formula, space group, case, method, result, experiment
monoclinic ZrSnPt2S2Se6, Pm, 1/1 superlattice, optB88-vdW, directional harmonic mean hole mass ⟨1/mh*⟩⁻¹ 0.565 mₑ, -
tetragonal CaNi2GeSi, P4/nmm, -, DFT-HSE06, DOS within ~0.4 eV of EF 0.390 states/eV per atom, -
VSe2, R3m, -, HSE06+D3(BJ), calculated energy gap 0.00 eV, -
cubic perovskite SrNbO3, -, -, DFT-PBEsol, E_f -2.93 eV/atom, -
orthorhombic GeC, Cmmm, -, GFN1-xTB (tight binding), average volume per atom 16.9 Å^3/atom, -
cubic Fe3Ge, Pm-3n, -, DFT-HSE06, magnetization M 2.11 Bohr magnetons per atom, "Fe3Ge (Ni3Sn type (D019), P63/mmc): saturation moment per atom 1.65 μB (extrapolated to 0 K)"
hexagonal La2O3, P-3m1, -, DFT-HSE06, E_f -3.52 eV/atom, "formation enthalpy -428.6 kcal/mol (hexagonal, 298 K)"
tetragonal LaYAl2O6, P4/mmm, 1/1 superlattice, DFT-r2SCAN, onset of the high-absorption region (α ≥ 10/μm) 5.187 eV; spectral reflectance at 589 nm 12.74 %; 589 nm refractive index 2.110; k at 589 nm 0.000; 193 nm refractive index 2.476; k at 193 nm 0.802, -